First-principles data

| Formula | Case | Method | Remark | Result |
|---|---|---|---|---|
| 2×1-reconstructed clean Si(001) | reaction AsH2C(CH3)3(g) → AsHC(CH3)3* + H* (dissociative adsorption) at neighbouring atoms of two dimers in one row (bare Ge and bare Ge), 2.36 nm² simulation cell | r2SCAN+rVV10 | the path was followed in a higher electronic state | zero-point correction to the reaction energy (from the separated reactants to the product) 0.01 eV |
| Cl-terminated Si(111) | reaction Si2H6(g) + Cl* → SiH3* + SiH3Cl(g) (exchange with a surface group; the two bonds swap partners) at a surface Si atom, computational cell spanning 1.15 nm^2 | r2SCAN+rVV10 | - | zero-point correction to the reaction energy (from the separated reactants to the separated products) 0.04 eV |
| β-Ga₂O₃(010), hydroxylated, terminal OH 5.8 nm⁻², bridging OH 5.8 nm⁻² | reaction O-GaMe2* + O3 → O-GaMe(OOOMe)* (oxidant's insertion; following O-H* + GaMe3 → O-GaMe2* + CH4; the grafted Ga is bonded to one O and one OH of the surface), 1.37 nm² simulation cell | r2SCAN+rVV10 | - | zero-point correction to the reaction energy (from the separated reactants to the product) 0.16 eV |
| Mo(110) with 3.6 O per nm² on its terrace | etch step *MoO + *O → MoO2(g) (the Mo is an adatom, and takes O from the terrace), 1.12 nm² cell | r2SCAN+rVV10 | the open-shell product is less sure | zero-point correction to the reaction energy (to the separated products) -0.04 eV |